We ran rev-vdW-DF2 on r²SCAN+rVV10 geometries on the reaction Ge-O + H2O → Ge-OH + H-O of one molecule with one Ge-O bond in non-crystalline GeO₂ (at one 1.75 Å bond picked as typical, with the attacked Ge bonded to 4 O, and the leaving O to 2 Ge at an angle of 132° to the bond) (remark: barely checked against measurements; a learned potential made the glass; other bonds change too; probably about 0.2 eV too low, to judge by coupled cluster on molecules; the attacked bond doesn't fully break) and found that its energy barrier relative to the most stable pre-reaction complex at the bond is 1.26 eV.
When the gas-phase dissociative electron attachment e⁻ + AlMe(SMe) → AlMe + SMe⁻ is calculated with PBE0-D3(BJ)//ωB97X-D3(BJ) (remark: not checked against measurements), the minimum energy thermochemically required for the reaction at 0 K is 0.75 eV.
We ran r²SCAN on the As(Al) defect in Al1 N1 and found that its QTAIM charge of the As atom with the defect in the +2 charge state is 2.25 e, its QTAIM charge of the As atom with the defect in the 0 charge state is 1.30 e, its QTAIM charge of the As atom with the defect in the -1 charge state is 0.72 e and its QTAIM charge of the As atom with the defect in the -2 charge state is 0.17 e.
We ran one-shot HSE06 on r²SCAN+rVV10 orbitals and geometries on a free-standing (111) film of 5 cation layers cut from monoclinic (P21/c) HfO2 (with 1 × (O replaced by 2 Cl) on each face per 49 Å² cell) (remark: not checked against measurements) and found that its surface energy σ (mean of both faces, relative to the crystal and free HCl and H2O at 0 K) is 0.90 J/m2, its energy with respect to the bulk monoclinic (P21/c) phase and isolated HCl and H₂O molecules at 0 K is 271.8 meV per cation, its reaction energy ΔEr of the pristine film with HCl, releasing H₂O, per O replaced by 2 Cl (negative if favourable) is -1.380 eV and its ionization energy shift with respect to the bare film (referenced to the bulk band edge, average of both faces) is 0.99 eV.
We ran rev-vdW-DF2//r²SCAN+rVV10 on the reaction CH3* + H* → CH4(g) (recombinative desorption) at two bonded surface atoms (Ga-CH3 and N-H) on otherwise clean (101̄0)-oriented In₀.₂₅Ga₀.₇₅N surface (1.39 nm² cell) (remark: r2SCAN+rVV10 missed its lab check on barriers; one random arrangement of the alloy) and found that its activation energy is 2.30 eV and its ΔE‡_rev (adsorbed products) is 1.05 eV.
We ran r²SCAN on r²SCAN+rVV10 geometries on the reaction Si-O + CH3OH → Si-OCH3 + H-O of one molecule with one Si-O bond in amorphous carbon-doped silicon oxide (SiCOH) with a methyl/Si molar ratio of two thirds (represented by Si₂₇C₁₈O₄₅H₅₄) (at one 1.62 Å bond picked as typical, with the attacked Si bonded to 4 O, and the leaving O to 2 Si at an angle of 145° to the bond) (remark: the same calculation in r2SCAN+rVV10 missed its lab check on reaction energies; the glass is a bond-switching model) and found that its overall reaction energy from the free gas molecule and guest-free glass to the product (negative if downhill) is 0.38 eV.
We ran HISS on intact Hf–O bond near the amorphous HfO₂/amorphous In₂O₃ interface (2.0 Å into the amorphous HfO2 from interface 1, total charge 0, reaction: Hf-O + H2 → Hf-H + H-O) (remark: one path at one site in one model; may include a change elsewhere in the stack; not checked against measurements) and found that its relative energy of the initial state (zero: separated neutral site and H₂ gas molecule) is 0.53 eV, its energy of the transition state with respect to the neutral site plus free H₂ is 1.48 eV and its formation energy of the final state from the neutral site and gas-phase H₂ is 0.87 eV.
We ran rev-vdW-DF2//r²SCAN+rVV10 on the reaction O-H* + O-AlMeCl* → (O)2AlCl* + CH4 (later ligand exchange; following O-H* + AlMe2Cl → O-AlMeCl* + CH4; the grafted Al is bonded to one O and one OH of the surface) on amorphous InGaZnO4 with 6.9 OH per nm² (1.16 nm² cell) (remark: r2SCAN+rVV10 missed its lab check on barriers; one patch of a glass that a learned potential made) and found that its activation energy is 1.25 eV and its ΔE‡_rev (adsorbed products) is 0.92 eV.
We ran RPBE on Mo3B2 (P4/mbm) (remark: not checked against measurements) and found that its aa component of the squared intraband plasma frequency, (ħω_p,aa)² is 33.8 eV² and its ħ²ω_p² (Drude, E ∥ c) is 22.8 eV².
We ran r²SCAN on polar orthorhombic (Pca21) Hf0.5Zr0.5O2 with Ga on 6.25% of the cation sites and compensating vacancies on 1.56% of the O sites ((111) film at -1% biaxial strain, one quasi-random Hf15Zr15Ga2O63 cell, uniform polarization reversal with oxygen crossing the cation planes, through Pbcm) (remark: the same calculation in r2SCAN+rVV10 missed its lab check; real films switch at far lower fields) and found that its Ec,int from the path's maximum slope, forward direction is 16.8 MV/cm and its backward-switching intrinsic Ec, from the steepest gradient of the energy–polarization path is 15.1 MV/cm.
When one Ir adatom on freestanding monolayer h-BN with a single V_B, in-plane lattice expanded by 6% biaxially is calculated with HSE06+rVV10 on r²SCAN+rVV10 geometries (remark: the same calculation in r2SCAN+rVV10 missed its lab check), the E_sheet + E_free atom − E_sheet+atom at the most stable site is 9.60 eV, the transition-state energy for penetration relative to the free atom is -8.79 eV, the relative energy of the deepest site (zero: adatom on pristine sheet) is -8.14 eV and the transition-state energy for passing through the sheet, relative to an adatom on the pristine sheet is -7.32 eV.
When the gas-phase reaction HfCp2(OtBu)2 → HfCp2(OtBu) + OtBu is calculated with PBE0-D3(BJ), the interatomic distance from hafnium to the oxygen atom of the leaving ligand in the reactant is 1.927 Å, the cumulative Wiberg-Mayer bond order of the leaving ligand to the remaining fragment is 0.98, the k_rel (relaxed force constant) of the bond undergoing dissociation is 338 N/m, the Bader charge of the leaving ligand in the reactant is -0.66 e and the electronic bond dissociation energy without fragment relaxation is 469 kJ mol⁻¹.
We ran CCSD(T)//ωB97X-D3(BJ) on the gas-phase dissociative ionization e⁻ + AlH2Ph → AlHPh⁺ + H + 2 e⁻ (remark: not checked against measurements) and found that its minimum energy thermochemically required for the reaction at 0 K is 10.12 eV.
We ran r²SCAN on the Hᵢ–N(O) center in N2 O1 Si2 (Cmc2₁) (charge 0, Cs symmetry, local vibrational mode: the highest of 2, mainly a stretch of N-H) and found that its fraction of the mode's kinetic energy localized on the defect's H atom is 0.94 and its fraction of the mode's kinetic energy localized on the defect's N atom is 0.07.
We ran HSE06 (partly with r²SCAN force constants) + T-matrix and Boltzmann transport on Mg on Ga's site in α-Ga2O3 (R-3c) (charge -1, no free-carrier scattering, 1e20 defects/cm³) (remark: the same calculation in r2SCAN missed its lab check on dopants that give free carriers; the defect's scattering is probably a little low) and found that its average inverse relaxation time for phonon-defect scattering at 1.5 THz (force-constant change ΔK only) is 0.054 ns⁻¹, its average inverse relaxation time for phonon-defect scattering at 2 THz (force-constant change ΔK only) is 0.23 ns⁻¹, its average inverse relaxation time for phonon-defect scattering at 3 THz (force-constant change ΔK only) is 1.9 ns⁻¹, its average inverse relaxation time for phonon-defect scattering at 4 THz (force-constant change ΔK only) is 10 ns⁻¹, its average inverse relaxation time for phonon-defect scattering at 6 THz (force-constant change ΔK only) is 11 ns⁻¹ and its average inverse relaxation time for phonon-defect scattering at 8 THz (force-constant change ΔK only) is 35 ns⁻¹.
We ran PBEsol (partly with r²SCAN force constants) + T-matrix and Boltzmann transport on the Cd(Si) defect in 4H-SiC (P6₃mc) (4H polytype, hexagonal (h) Si site, charge -2, no free-carrier scattering, 1e20 defects/cm³) (remark: the same calculation in r2SCAN missed its lab check on dopants that give free carriers; the defect's scattering is probably a little low; from a small supercell, whose images affect the defect strongly) and found that its phonon thermal conductivity normal to the c-axis at 300 K is 159 W/(m K) and its lattice contribution to the thermal conductivity in the c direction at 300 K is 139 W/(m K).
When H⁺ release from [ScCl(H₂O)₇]²⁺ yielding [ScCl(OH)(H₂O)₄]⁺ + 2 H₂O in water is calculated with ωB97M-V/SMD//B3LYP-D4 with no outer waters and a literature proton hydration energy (remark: this method missed its lab check; the method's mean absolute error on like measurements is 4.1 log units), the pKa (25 °C) is -4.3 and the standard molar Gibbs energy of reaction at 25 °C is -24.7 kJ mol⁻¹.
We ran LAK on r²SCAN geometries on an O atom (bonded to 1 In and 2 Ga; 3.20 Å from the defect) at an O vacancy holding one H (charge +1; as H on metal; the missing O was bonded to 2 In and 1 Ga; nearest metals Ga at 1.8 Å, In at 2.1 Å, In at 2.2 Å, Ga at 3.1 Å and Ga at 3.2 Å) in a-In–Ga–Zn–O with cation ratio In:Ga:Zn = 1:3:2 (remark: such values missed their lab check; a learned potential made the glass) and found that its electric quadrupole coupling constant C_Q of the O-17 nucleus is 5.08 MHz.
When the Σ35 (513)[11-2] symmetric tilt grain boundary in fluorite NiSi2 is calculated with r²SCAN (remark: not checked against measurements; a lower structure may exist), the grain boundary energy (γgb) is 0.939 J/m2 and the ΔV/A is 0.23 Å.
We ran LC-ωPBE-D3(BJ)/SMD//B3LYP-D4 on Si(OSiH₃)(OH)₂–CH₃ + HF (aqueous Si–C cleavage, low-k organosilicate cluster model) (3 further explicit waters, etchant at 1 mol/L, associative path) (remark: this method missed its lab check) and found that its largest free energy barrier at 25 °C measured from the reactants or any preceding minimum is 164.0 kJ mol⁻¹ and its per-bond log10 TST rate (rate in s⁻¹) for 1 M etchant at T = 25 °C is -15.9.
We ran r²SCAN+rVV10 on the reaction F* + SiF3* → SiF4 (ligand's removal by a reducing agent's fragment; following SiF4 → SiF3* + F*; the grafted Si is bonded to three Mo of the surface) on bare Mo(110) (1.12 nm² cell) and found that its ZPE correction to the barrier is 0.00 eV and its ZPE correction to the reaction energy, with separated products as the final state is 0.04 eV.
When the V(As) defect in Al1 As1 (charge +3, atom: As with 4 Al at 2.39 to 2.51 Å, 4.1 Å from the defect) is calculated with r²SCAN, the As Bader charge q (ground state) is -1.99 e and the shift in the QTAIM atomic charge of As from its value in the defect-free crystal is 0.00 e.
When the gas-phase reaction e + WF₃(NH₂) → NH₂⁺ + WF₃ + 2e is calculated with B2GP-PLYP-D3(BJ)//ωB97X-D3(BJ) (remark: not checked against measurements; a ground state's spin is unsure), the minimum energy thermochemically required for the reaction at 0 K is 14.92 eV.
When the electron-induced dipolar dissociation of gaseous RuO₂I into O⁻ and RuOI⁺ is calculated with CCSD(T)//ωB97X-D3(BJ) (remark: not checked against measurements; some of this molecule's thresholds have a large triples correction; a ground state's spin is unsure), the minimum energy thermochemically required for the reaction at 0 K is 12.66 eV.
When an O atom (bonded to 1 In and 2 Zn; 3.20 Å from the defect) at interstitial H (charge +1; as a hydroxyl; nearest metals In at 2.6 Å, In at 2.7 Å, In at 2.8 Å, Ga at 2.8 Å and In at 3.0 Å) in a-In–Ga–Zn–O with cation ratio In:Ga:Zn = 3:1:1 is calculated with r²SCAN (remark: not checked against measurements; a learned potential made the glass; without the cell's charged background, about 0.2 eV higher per unit of positive charge; with the core hole its sign may differ), the O 1s binding energy shift in the initial-state approximation, relative to the O mean in the pristine film is -0.36 eV and the initial-state O 1s core-level shift (CLS) from the same atom's binding energy in the pristine structure is 0.22 eV.
When the reaction RuO(OH)* → RuO* + OH* on Al-terminated RuAl(100) is calculated with optB88-vdW//rev-vdW-DF2 (remark: this method puts whole depositions too far uphill), the ΔE of reaction with adsorbates at infinite separation is 0.01 eV.
We ran r²SCAN on anti-post-perovskite V₃PN (r2SCAN structure, axes a < c < b) and found that its (ρ₀λ)_a, constant mean free path is 9.87 ×10⁻¹⁶ Ω m², its (ρ₀λ)_b, constant mean free path is 17.4 ×10⁻¹⁶ Ω m², its c-axis ρ₀λ figure of merit in the constant-mean-free-path approximation is 9.84 ×10⁻¹⁶ Ω m² and its ρ0λ from the directionally averaged conductivity in the constant-mean-free-path approximation is 11.5 ×10⁻¹⁶ Ω m².
When the coherent twin boundary on (111) in Rh (Fm-3m) (under 3% tensile strain along the plane's normal, counting the work against that constant stress) is calculated with PBEsol on r²SCAN geometries (remark: not checked against measurements), the fault energy per unit area is 99.6 mJ/m².
When (In, Cl) co-doped rutile TiO₂ with 1 In replacing Ti and 1 Cl replacing O in 8 formula units (lowest arrangement found, stress-free, space group Cm, the ideal rutile cell's axes a ≤ b) is calculated with PBEsol on r²SCAN+rVV10 geometries (remark: this method missed its lab check), the optical dielectric constant along the a axis is 6.32, the bb component of the electronic dielectric tensor is 6.30 and the c-axis electronic dielectric constant is 7.20.
We ran rev-vdW-DF2 with spin-orbit coupling on monolayer H-MoTe2 on a polar monolayer of α-In2Se3 (2×2 on √3×√3 cells, rotated by 30°, the polar layer strained to fit, the polar layer's dipole away from H-MoTe2, which lies on its sixfold side) (remark: not checked against measurements; rough, as the gap is nearly or fully closed) and found that its valence band edge of H-MoTe2 relative to the vacuum below the polar layer is -4.350 eV, its conduction band offset (H-MoTe2's edge minus the polar layer's) is 1.153 eV and its conduction band edge of H-MoTe2 relative to the vacuum below the polar layer is -3.330 eV.
We ran PBEsol ΔSCF on r²SCAN+rVV10 geometries on a C atom (in C8H21HfN2O2; bonded to 3 H and N; one of 2 alike) of the adsorbed product of the step O-Hf(NEtMe)3* + glycol → O-Hf(NEtMe)2(OCH2CH2OH)* + HNEtMe (earlier: Hf(NEtMe)4 binds at O-H and loses NEtMe as HNEtMe) on (101)-oriented α-cristobalite SiO₂ with a single-silanol surface concentration of 4.9 × 10¹⁴ cm⁻² (coverage 0.61 per nm²) (remark: not checked against measurements; the product may have lower forms) and found that its C 1s binding energy shift vs. C bound to 3 H and N in gaseous TEMAH is 0.18 eV.
We ran transition-state theory on HSE06-D3(BJ)//r²SCAN+rVV10 on PCl3 adsorbed on amorphous Al₂O₃ surface bearing 7.2 OH groups per nm² (1.11 nm² cell) (remark: not checked against measurements; includes a surface proton's move; one patch of a glass that a learned potential made; the slab has a lower form) and found that its Ea(molecular desorption, 250 °C) in the Arrhenius rate law is 0.77 eV, its log10 of the molecular desorption rate constant in s⁻¹ at 150 °C is 7.8, its log10 of the molecular desorption rate constant in s⁻¹ at 250 °C is 9.5, its log10 of the molecular desorption rate constant in s⁻¹ at 350 °C is 10.7 and its log10 of the molecular desorption rate constant in s⁻¹ at 450 °C is 11.5.